Computed values

Co9Ni [P-3m1]
functional: r2SCAN
formation energy: 0.01 eV atom⁻¹

cotunnite-type SrH2 [Pnma]
functional: HSEsol
formation energy: -0.65 eV atom⁻¹
measured: formation enthalpy -177 kJ/mol (α, PbCl2 type, 298 K)

Mn9Pd10Pb [P4/m]
functional: r2SCAN
formation energy: -0.47 eV atom⁻¹

Li2ZnSiSe4 [I-4]
functional: HSE06
formation energy: -0.98 eV atom⁻¹

CaCrO2 [P2/c]
functional: PBE
formation energy: -2.14 eV atom⁻¹

Ca4P2O [I4/mmm]
functional: r2SCAN
formation energy: -1.91 eV atom⁻¹

Cs2Mn3Se4 [Ibam]
functional: r2SCAN
formation energy: -1.24 eV atom⁻¹

K3O(N3) [P21/c]
functional: r²SCAN+rVV10
formation energy: -0.63 eV atom⁻¹

Bi2Se2S [Pnma]
functional: r²SCAN+rVV10
formation energy: -0.43 eV atom⁻¹

YMnFeO4 [P2/m]
functional: r²SCAN+U
formation energy: -2.60 eV atom⁻¹

Ba2Sr2Mn2Fe2O9 [P4/mmm]
functional: r2SCAN
formation energy: -2.38 eV atom⁻¹

Ni2HfO4 [I41/a]
functional: r2SCAN
formation energy: -2.17 eV atom⁻¹

ZnMnF6 [R-3]
functional: PBE
formation energy: -2.33 eV atom⁻¹

DyRh3B2 [P6/mmm]
functional: PBE
formation energy: -0.72 eV atom⁻¹

copper germanium telluride [Cc]
functional: HSE06
formation energy: -0.20 eV atom⁻¹
measured: Cu2GeTe3 (phase not stated): formation enthalpy -92 kJ/mol (298 K, EMF)

UCo2Ge2 [C2/m]
functional: r2SCAN
formation energy: -0.34 eV atom⁻¹